| Crystal | Space group | Method | Surface energy σ [J/m²] |
|---|---|---|---|
| K2Na4Be2O5 (110) surface | P4_2/mnm | r2SCAN | 0.68 |